Relaxed structures from a DFT study of one H atom on free-standing monolayer 1H-MoS2 with O in place of one S of the upper face

They can include metastable forms, forms that only their symmetry keeps from distorting, and reference structures, such as a clean host or a free molecule. Many lattices were held, and may come from another functional. Learned potentials proposed many of the starting structures, and made any amorphous part.

A sheet (1 H, 27 Mo, 1 O and 53 S atoms, net moment 1 μB), relaxed in r2SCAN+rVV10:
82
Lattice="14.2902 8.2505 0 -14.2902 8.2505 0 0 0 17" pbc="T T F"
S -0.002 16.496 6.647
S -4.769 2.757 6.715
S -1.61 2.753 6.683
S 1.606 2.75 6.682
S 4.766 2.755 6.715
S -9.525 5.498 6.705
S -6.354 5.502 6.717
S -3.182 5.502 6.714
S -0.002 5.502 6.704
S 3.178 5.501 6.713
S 6.352 5.501 6.716
S 9.523 5.499 6.704
S -1.592 8.248 6.715
S 1.589 8.247 6.714
S -11.108 8.264 6.686
S -7.942 8.253 6.718
S -4.767 8.251 6.72
S 4.765 8.25 6.719
S 7.94 8.254 6.718
S 11.105 8.264 6.686
S -6.353 10.999 6.718
S -3.174 10.995 6.715
S -0.001 10.991 6.711
S 3.172 10.994 6.714
S 6.35 11 6.717
S -1.589 13.732 6.686
S 1.587 13.731 6.685
Mo -1.591 0.926 8.214
Mo 1.588 0.923 8.215
Mo 0 3.648 8.243
Mo -11.124 6.428 8.246
Mo 11.121 6.428 8.245
Mo 0.001 14.655 8.208
Mo -6.353 3.669 8.275
Mo -3.173 3.667 8.269
Mo 3.17 3.666 8.269
Mo 6.351 3.669 8.275
Mo -7.945 6.415 8.271
Mo -4.767 6.416 8.277
Mo -1.591 6.411 8.269
Mo 1.587 6.411 8.269
Mo 4.764 6.415 8.276
Mo 7.943 6.414 8.27
Mo -9.538 9.17 8.272
Mo -6.355 9.168 8.277
Mo -3.176 9.166 8.276
Mo -0.001 9.162 8.271
Mo 3.174 9.164 8.275
Mo 6.352 9.168 8.276
Mo 9.536 9.172 8.271
Mo -4.761 11.92 8.269
Mo -1.585 11.918 8.267
Mo 1.585 11.917 8.267
Mo 4.757 11.918 8.27
O 0 0.015 9.383
S -1.572 2.719 9.805
S 1.569 2.718 9.806
S -4.76 2.753 9.829
S 4.758 2.753 9.829
S -6.358 5.502 9.834
S -3.174 5.496 9.831
S -0.001 5.478 9.815
S 3.17 5.496 9.83
S 6.356 5.502 9.832
S 9.544 5.511 9.818
S -7.949 8.249 9.83
S -1.588 8.244 9.831
S 1.586 8.243 9.83
S 7.947 8.25 9.828
S -11.156 8.251 9.806
S -4.766 8.252 9.835
S 4.764 8.251 9.834
S 11.152 8.252 9.805
S -6.349 11.005 9.831
S -3.172 11.004 9.828
S 0 11.001 9.825
S 3.169 11.002 9.829
S 6.346 11.003 9.831
S -1.568 13.778 9.798
S 1.567 13.777 9.8
S 4.744 13.76 9.818
H 0 0.025 10.353

A sheet (1 H, 27 Mo, 1 O and 53 S atoms, net moment 1 μB), relaxed in r2SCAN+rVV10:
82
Lattice="14.2902 8.2505 0 -14.2902 8.2505 0 0 0 17" pbc="T T F"
S -0.002 0.004 6.369
S 1.591 2.751 6.522
S 4.774 2.756 6.525
S -6.352 5.506 6.522
S -3.175 5.532 6.497
S 3.177 5.5 6.543
S 6.354 5.506 6.538
S 9.529 5.5 6.521
S -1.58 8.244 6.546
S 1.589 8.241 6.55
S 4.763 8.249 6.544
S -11.116 8.264 6.496
S -7.939 8.258 6.525
S -4.76 8.264 6.531
S 7.945 8.252 6.533
S 11.127 8.263 6.507
S -6.344 11.005 6.533
S -3.164 11.003 6.534
S 0.003 10.992 6.533
S 3.168 10.996 6.535
S 6.34 10.995 6.526
S 9.498 10.993 6.488
S -1.571 13.748 6.501
S 1.576 13.745 6.498
S 4.764 13.747 6.512
S -1.583 2.743 6.553
S 0.007 5.479 6.557
Mo -3.215 3.687 8.005
Mo -12.753 9.128 8.017
Mo 12.776 9.114 8.039
Mo 0.007 14.738 8.016
Mo 0.019 3.632 8.125
Mo 3.189 3.655 8.088
Mo -11.127 6.425 8.054
Mo -7.946 6.421 8.077
Mo -4.761 6.425 8.08
Mo -1.584 6.403 8.101
Mo 1.591 6.406 8.111
Mo 4.767 6.415 8.103
Mo 7.951 6.421 8.091
Mo -9.538 9.17 8.077
Mo -6.352 9.172 8.091
Mo -3.171 9.172 8.097
Mo 0.003 9.167 8.104
Mo 3.175 9.169 8.103
Mo 6.357 9.17 8.094
Mo 9.55 9.172 8.079
Mo -7.931 11.919 8.092
Mo -4.752 11.924 8.09
Mo -1.573 11.931 8.085
Mo 1.579 11.93 8.085
Mo 4.757 11.922 8.085
Mo 7.932 11.915 8.074
Mo -3.156 14.674 8.062
O -14.274 8.24 9.117
S 1.615 2.681 9.629
S -4.742 2.758 9.619
S -9.545 5.514 9.63
S -6.354 5.501 9.632
S -3.177 5.469 9.63
S -11.172 8.249 9.612
S 11.172 8.245 9.618
S -7.953 8.25 9.641
S -4.764 8.25 9.65
S 7.963 8.259 9.646
S -9.518 10.991 9.647
S -3.16 11.016 9.65
S 6.352 11.009 9.645
S -4.737 13.763 9.64
S -1.543 13.808 9.616
S 1.556 13.808 9.613
S 0.001 5.486 9.666
S 3.184 5.483 9.661
S 6.365 5.502 9.655
S -1.589 8.245 9.658
S 1.591 8.249 9.665
S 4.771 8.254 9.659
S -6.342 11.005 9.651
S 0.003 11.015 9.653
S 3.168 11.019 9.65
S -1.421 2.561 9.81
H -0.537 1.891 10.631

A sheet (1 H, 27 Mo, 1 O and 53 S atoms, net moment 1 μB), relaxed in r2SCAN+rVV10:
82
Lattice="14.2902 8.2505 0 -14.2902 8.2505 0 0 0 17" pbc="T T F"
H -1.624 2.77 6.3
S 0.023 16.47 7.375
S 1.626 2.741 7.524
S 11.098 8.237 7.53
S -11.107 8.259 7.532
S -1.58 13.728 7.531
S 1.587 13.726 7.527
S -6.362 5.513 7.578
S -3.195 5.532 7.561
S 0.012 5.532 7.551
S 3.185 5.506 7.575
S 6.352 5.502 7.583
S -7.943 8.256 7.576
S -4.771 8.266 7.584
S -1.592 8.256 7.582
S 1.593 8.26 7.578
S 4.764 8.251 7.584
S 7.935 8.25 7.576
S -9.512 11.003 7.57
S -6.352 11.002 7.584
S -3.176 10.998 7.578
S 0.001 10.99 7.569
S 3.174 10.998 7.574
S 6.336 10.996 7.578
S 9.487 11.003 7.555
S -4.771 13.738 7.564
S 4.767 13.747 7.56
S -1.604 2.747 7.651
Mo -12.757 9.129 9.034
Mo 12.776 9.058 9.03
Mo 0.01 14.714 9.032
Mo -3.241 3.7 9.108
Mo 0.058 3.685 9.083
Mo 3.177 3.654 9.117
Mo 6.351 3.669 9.139
Mo -7.952 6.424 9.131
Mo -4.768 6.431 9.135
Mo -1.59 6.409 9.127
Mo 1.589 6.423 9.126
Mo 4.764 6.416 9.14
Mo 7.947 6.418 9.134
Mo -9.544 9.166 9.122
Mo -6.361 9.171 9.144
Mo -3.177 9.172 9.141
Mo 0.002 9.168 9.136
Mo 3.176 9.172 9.141
Mo 6.352 9.165 9.139
Mo 9.534 9.176 9.117
Mo -4.76 11.92 9.136
Mo -1.578 11.924 9.122
Mo 1.581 11.924 9.12
Mo 4.753 11.922 9.131
Mo 7.925 11.92 9.129
Mo -3.16 14.662 9.092
Mo 3.158 14.673 9.092
O 0.014 16.474 10.116
S -1.567 2.689 10.577
S 1.567 2.684 10.643
S 11.182 8.247 10.64
S -11.191 8.254 10.642
S -1.542 13.804 10.642
S 1.547 13.801 10.644
S 4.752 2.743 10.685
S -6.363 5.507 10.688
S -3.183 5.498 10.69
S 0.008 5.48 10.675
S 3.168 5.486 10.685
S 6.357 5.504 10.696
S -1.587 8.244 10.69
S 1.587 8.249 10.695
S -7.966 8.253 10.692
S -4.768 8.257 10.7
S 4.765 8.251 10.7
S 7.96 8.256 10.687
S -6.35 11.008 10.699
S -3.163 11.015 10.692
S 0.002 11.011 10.686
S 3.163 11.017 10.691
S 6.341 11.006 10.692
S 9.521 10.999 10.684
S -4.734 13.763 10.678
S 4.733 13.767 10.676

A sheet (1 H, 27 Mo, 1 O and 53 S atoms, net moment 1 μB), relaxed in r2SCAN+rVV10:
82
Lattice="14.2902 8.2505 0 -14.2902 8.2505 0 0 0 17" pbc="T T F"
H 14.282 8.248 6.199
S 14.285 8.248 7.547
S -1.62 2.781 7.617
S 1.615 2.777 7.609
S -11.079 8.261 7.61
S 11.077 8.262 7.621
S -1.596 13.713 7.623
S 1.597 13.709 7.619
S -4.783 2.767 7.663
S 4.781 2.762 7.663
S -9.52 5.495 7.659
S -6.355 5.508 7.679
S -3.188 5.515 7.67
S -0.002 5.511 7.659
S 3.182 5.51 7.671
S 6.353 5.503 7.679
S 9.52 5.497 7.66
S -1.594 8.248 7.68
S 1.592 8.245 7.678
S 4.765 8.248 7.684
S -7.929 8.253 7.672
S -4.766 8.255 7.685
S 7.928 8.254 7.674
S -6.348 11.001 7.68
S -3.178 10.99 7.675
S 0.003 10.976 7.664
S 3.181 10.984 7.67
S 6.345 10.998 7.68
Mo -1.591 0.929 9.123
Mo 1.59 0.92 9.112
Mo 0.007 14.661 9.125
Mo 0.003 3.647 9.182
Mo -6.359 3.673 9.234
Mo -3.182 3.673 9.211
Mo 3.173 3.662 9.21
Mo 6.354 3.67 9.234
Mo -11.131 6.432 9.183
Mo -7.949 6.42 9.23
Mo -4.769 6.42 9.241
Mo -1.593 6.41 9.23
Mo 1.587 6.408 9.229
Mo 4.764 6.413 9.24
Mo 7.945 6.418 9.231
Mo 11.129 6.428 9.187
Mo -9.535 9.169 9.21
Mo -6.355 9.171 9.241
Mo -3.176 9.168 9.241
Mo 0.001 9.159 9.234
Mo 3.175 9.163 9.24
Mo 6.351 9.168 9.241
Mo 9.53 9.179 9.213
Mo -4.759 11.924 9.231
Mo -1.577 11.914 9.214
Mo 1.588 11.909 9.212
Mo 4.754 11.918 9.23
O 0 0.001 10.098
S -1.572 2.698 10.735
S 1.564 2.687 10.734
S -11.183 8.263 10.734
S 11.174 8.264 10.736
S -1.548 13.796 10.736
S 1.55 13.791 10.736
S 4.752 2.745 10.776
S -4.757 2.753 10.779
S -9.561 5.519 10.769
S -6.365 5.505 10.795
S -3.175 5.488 10.79
S -0.001 5.462 10.769
S 3.168 5.481 10.787
S 6.359 5.501 10.795
S 9.559 5.52 10.772
S -1.587 8.241 10.794
S 1.586 8.238 10.794
S 4.765 8.247 10.8
S -7.961 8.255 10.787
S -4.767 8.254 10.801
S 7.958 8.256 10.787
S -6.348 11.009 10.795
S -3.162 11.015 10.788
S 0.005 11.006 10.779
S 3.164 11.008 10.79
S 6.343 11.007 10.793

A sheet (1 H, 27 Mo, 1 O and 53 S atoms, net moment 1 μB), relaxed in r2SCAN+rVV10:
82
Lattice="14.2902 8.2505 0 -14.2902 8.2505 0 0 0 17" pbc="T T F"
H -0.001 1.2 6.309
S -0.002 0.123 7.17
S -4.778 2.764 7.535
S -1.616 2.784 7.489
S 1.614 2.784 7.488
S 4.776 2.764 7.534
S -3.183 5.516 7.549
S -0.001 5.525 7.532
S 3.18 5.516 7.548
S -11.1 8.256 7.489
S -7.937 8.257 7.547
S 7.935 8.257 7.547
S 11.098 8.256 7.49
S 4.756 13.75 7.543
S -4.759 13.75 7.543
S -6.356 5.51 7.554
S 6.353 5.51 7.554
S -4.763 8.26 7.565
S -1.589 8.261 7.567
S 1.587 8.262 7.567
S 4.761 8.26 7.565
S -6.344 11.006 7.558
S -3.166 11.007 7.568
S -0.001 11.001 7.577
S 3.164 11.006 7.567
S 6.342 11.006 7.558
S -1.551 13.749 7.552
S 1.548 13.749 7.552
Mo -1.534 0.903 8.963
Mo 1.532 0.903 8.962
Mo -6.354 3.674 9.11
Mo -3.176 3.664 9.088
Mo -0.001 3.66 9.055
Mo 3.174 3.664 9.087
Mo 6.352 3.674 9.109
Mo -11.139 6.435 9.075
Mo -7.951 6.425 9.107
Mo -4.767 6.42 9.117
Mo -1.589 6.415 9.111
Mo 1.587 6.415 9.111
Mo 4.764 6.42 9.117
Mo 7.949 6.425 9.107
Mo 11.137 6.435 9.076
Mo -9.546 9.177 9.084
Mo -6.359 9.174 9.118
Mo -3.177 9.174 9.129
Mo -0.001 9.168 9.133
Mo 3.175 9.174 9.129
Mo 6.356 9.174 9.118
Mo 9.544 9.177 9.085
Mo -4.756 11.927 9.118
Mo -1.583 11.927 9.13
Mo 1.581 11.927 9.13
Mo 4.754 11.927 9.118
Mo -0.001 14.698 9.122
O 0 0.016 10.033
S -1.555 2.678 10.598
S 1.553 2.678 10.597
S -11.204 8.279 10.6
S 11.203 8.279 10.602
S -4.751 2.748 10.656
S 4.748 2.747 10.654
S -9.558 5.528 10.657
S -6.363 5.507 10.67
S -3.171 5.483 10.666
S -0.001 5.466 10.651
S 3.17 5.482 10.665
S 6.36 5.506 10.67
S 9.555 5.528 10.657
S -1.591 8.242 10.684
S 1.589 8.241 10.684
S -7.971 8.261 10.662
S -4.773 8.253 10.681
S 4.77 8.252 10.68
S 7.968 8.261 10.663
S -6.354 11.011 10.674
S -3.175 11.013 10.688
S -0.001 11.008 10.691
S 3.173 11.013 10.688
S 6.35 11.011 10.674
S -1.575 13.798 10.679
S 1.573 13.798 10.679

A sheet (1 H, 27 Mo, 1 O and 53 S atoms, net moment 1 μB), relaxed in r2SCAN+rVV10:
82
Lattice="14.2902 8.2505 0 -14.2902 8.2505 0 0 0 17" pbc="T T F"
S -0.008 16.481 6.247
S -1.611 2.746 6.397
S -4.772 2.756 6.427
S 4.779 2.758 6.43
S -6.354 5.504 6.437
S -3.183 5.503 6.439
S -0.014 5.518 6.422
S 3.187 5.511 6.433
S 6.352 5.507 6.441
S 9.519 5.498 6.414
S -11.112 8.248 6.401
S 1.588 8.249 6.44
S -7.945 8.255 6.437
S -4.77 8.251 6.44
S -1.597 8.254 6.435
S 4.766 8.256 6.44
S 7.941 8.254 6.429
S 11.111 8.262 6.388
S -6.349 10.998 6.438
S -3.179 10.999 6.427
S -0.004 10.99 6.421
S 3.173 10.996 6.429
S 6.351 11.001 6.434
S -1.585 13.732 6.383
S 1.579 13.735 6.39
S 4.766 13.743 6.418
S 1.596 2.746 6.463
Mo 11.128 6.423 7.946
Mo -12.776 9.059 7.914
Mo 12.755 9.127 7.899
Mo -0.011 14.714 7.896
Mo -6.354 3.668 7.991
Mo -3.179 3.654 7.985
Mo -0.058 3.688 7.968
Mo 3.23 3.696 7.995
Mo -7.951 6.417 7.989
Mo -4.768 6.417 7.998
Mo -1.593 6.424 7.994
Mo 1.587 6.409 7.992
Mo 4.765 6.428 8.001
Mo 7.948 6.423 7.987
Mo -9.541 9.175 7.985
Mo -6.356 9.166 7.998
Mo -3.18 9.174 7.995
Mo -0.006 9.168 7.99
Mo 3.174 9.172 7.995
Mo 6.358 9.17 7.994
Mo 9.541 9.166 7.975
Mo -7.931 11.919 7.998
Mo -4.757 11.924 7.985
Mo -1.584 11.924 7.972
Mo 1.575 11.923 7.975
Mo 4.758 11.918 7.986
Mo 3.16 14.66 7.956
O -0.02 16.465 8.985
S 1.567 2.696 9.401
S -1.584 2.676 9.514
S -3.178 5.49 9.549
S -0.015 5.5 9.546
S 9.554 5.517 9.53
S -11.174 8.229 9.512
S -7.958 8.251 9.547
S 1.584 8.251 9.547
S 7.962 8.254 9.544
S 11.183 8.251 9.5
S -3.166 11.02 9.544
S -0.005 11.012 9.538
S 3.162 11.015 9.544
S 6.348 11.006 9.549
S 9.528 10.991 9.542
S -1.555 13.799 9.499
S 1.54 13.796 9.502
S 4.737 13.754 9.534
S -6.362 5.501 9.55
S 3.181 5.514 9.561
S 6.366 5.51 9.551
S -4.768 8.253 9.555
S -1.593 8.257 9.553
S 4.767 8.263 9.556
S -9.51 10.993 9.557
S -6.338 11.005 9.551
H 1.551 2.733 10.753

A sheet (1 H, 27 Mo, 1 O and 53 S atoms, net moment 1 μB), relaxed in r2SCAN+rVV10:
82
Lattice="14.2902 8.2505 0 -14.2902 8.2505 0 0 0 17" pbc="T T F"
S -0.005 16.457 6.839
S -1.644 2.76 6.978
S 1.614 2.75 6.989
S -6.354 5.502 7.042
S -3.186 5.513 7.037
S -0.006 5.538 7.005
S 3.178 5.502 7.037
S 6.351 5.503 7.041
S 9.521 5.498 7.022
S -11.092 8.244 6.98
S -7.937 8.252 7.037
S -4.767 8.255 7.045
S -1.595 8.259 7.04
S 1.591 8.256 7.041
S 4.764 8.251 7.046
S 7.94 8.252 7.037
S 11.114 8.262 6.992
S -9.519 11.003 7.03
S -6.35 11 7.04
S -3.178 11 7.034
S -0.003 10.992 7.029
S 3.174 10.997 7.036
S 6.348 10.996 7.041
S 9.511 11.006 7.032
S -1.582 13.731 6.991
S 1.588 13.729 6.993
S 4.772 13.741 7.021
H 0.031 1.883 8.43
Mo -12.723 9.06 8.509
Mo 12.753 9.114 8.507
Mo 0.002 14.708 8.5
Mo -3.187 3.669 8.583
Mo -0.034 3.722 8.555
Mo 3.178 3.658 8.58
Mo 6.352 3.667 8.597
Mo -7.948 6.418 8.594
Mo -4.768 6.42 8.602
Mo -1.59 6.424 8.593
Mo 1.582 6.416 8.592
Mo 4.762 6.415 8.601
Mo 7.947 6.42 8.593
Mo 11.131 6.428 8.554
Mo -9.543 9.164 8.582
Mo -6.355 9.17 8.601
Mo -3.178 9.175 8.602
Mo -0.002 9.169 8.597
Mo 3.174 9.172 8.602
Mo 6.356 9.167 8.602
Mo 9.546 9.165 8.583
Mo -4.758 11.923 8.593
Mo -1.584 11.925 8.581
Mo 1.579 11.924 8.582
Mo 4.759 11.919 8.594
Mo 7.932 11.916 8.599
Mo 3.168 14.668 8.556
O -0.01 16.451 9.598
S -1.594 2.703 10.122
S 1.571 2.694 10.109
S 4.751 2.744 10.145
S 3.167 5.483 10.149
S 9.555 5.517 10.137
S -11.164 8.238 10.128
S 11.187 8.253 10.112
S -0.003 11.014 10.147
S 9.53 10.995 10.147
S -1.548 13.8 10.107
S 1.552 13.799 10.108
S 4.739 13.76 10.141
S -6.361 5.502 10.157
S -3.175 5.495 10.152
S -0.005 5.502 10.157
S 6.358 5.501 10.156
S 1.586 8.249 10.156
S -7.958 8.253 10.15
S -4.768 8.255 10.161
S -1.59 8.254 10.158
S 4.764 8.251 10.16
S 7.962 8.252 10.151
S -6.348 11.007 10.156
S -3.167 11.018 10.153
S 3.163 11.015 10.153
S 6.346 11.003 10.158

A sheet (1 H, 27 Mo, 1 O and 53 S atoms, net moment 1 μB), relaxed in r2SCAN+rVV10:
82
Lattice="14.2902 8.2505 0 -14.2902 8.2505 0 0 0 17" pbc="T T F"
H -0.872 0.504 6.555
S -14.01 8.088 6.796
S 1.596 2.776 7.233
S -11.064 8.265 7.231
S -1.606 13.73 7.235
S 1.6 13.698 7.231
S -1.618 2.736 7.303
S -4.779 2.759 7.33
S 4.775 2.762 7.291
S -9.514 5.492 7.286
S -6.352 5.502 7.325
S -3.189 5.499 7.325
S -0.012 5.509 7.298
S 3.174 5.509 7.305
S 6.349 5.51 7.318
S 9.513 5.506 7.299
S -1.598 8.247 7.318
S -7.929 8.254 7.306
S -4.767 8.252 7.325
S 1.585 8.251 7.314
S 4.76 8.252 7.326
S 7.933 8.262 7.326
S 11.112 8.283 7.304
S -6.353 11.003 7.314
S -3.184 10.997 7.305
S -0.004 10.984 7.292
S 3.177 10.99 7.307
S 6.348 11 7.326
Mo 1.542 0.89 8.695
Mo 0 14.721 8.696
Mo -0.001 3.648 8.825
Mo 3.166 3.652 8.837
Mo -11.136 6.429 8.799
Mo 11.13 6.427 8.826
Mo -9.539 9.173 8.842
Mo -1.581 11.932 8.838
Mo 1.576 11.924 8.843
Mo -1.572 0.907 8.875
Mo -6.363 3.673 8.889
Mo -3.183 3.664 8.882
Mo 6.348 3.671 8.869
Mo -7.952 6.424 8.867
Mo -4.769 6.421 8.888
Mo -1.594 6.411 8.876
Mo 1.579 6.411 8.865
Mo 4.756 6.414 8.879
Mo 7.941 6.425 8.877
Mo -6.358 9.173 8.878
Mo -3.177 9.175 8.878
Mo -0.006 9.167 8.87
Mo 3.167 9.169 8.879
Mo 6.345 9.17 8.889
Mo 9.525 9.175 8.883
Mo -4.763 11.927 8.865
Mo 4.75 11.924 8.868
O -0.001 0.001 9.756
S 1.557 2.659 10.346
S -11.213 8.265 10.342
S -1.525 13.823 10.347
S 1.526 13.829 10.343
S -1.562 2.722 10.426
S 4.741 2.744 10.411
S -4.767 2.752 10.445
S -9.574 5.528 10.402
S -6.371 5.512 10.441
S -3.176 5.497 10.444
S 0 5.465 10.413
S 3.158 5.472 10.42
S 6.35 5.5 10.434
S 9.557 5.517 10.413
S 1.578 8.244 10.432
S 4.751 8.248 10.442
S 11.152 8.242 10.426
S -7.97 8.26 10.424
S -4.768 8.262 10.441
S -1.589 8.25 10.434
S 7.942 8.253 10.445
S -6.352 11.011 10.431
S -3.161 11.029 10.42
S -0.006 11.022 10.412
S 3.152 11.022 10.425
S 6.331 11.011 10.442
